First-principles data

crystal; space group; case; theory; result
Sn2Ge2SeS2Te; P1, #1; -; MACE-MPA-0 (machine-learned potential); bulk modulus B_0 18 GPa
Hg3S2Te; C2, #5; C2 atomic arrangement with 27% mixed pairs; PBEsol0; computed band gap 1.82 eV
SnCSi2O8; Immm, #71; -; MACE-MPA-0 (machine-learned potential); E_form -1.51 eV/atom
Ga2Ni6Tm3; Im-3m, #229; -; DFT (PBE); cell volume per atom 15.6 Å^3/atom